Simulation summary

BrNTi2 (space group P-6m2), C_N defect, (0001) biaxial strain ε∥ = -1% (ordered-cell indexing), 1 of 9 sublattice sites; r2SCAN; substitution energy 1.65 eV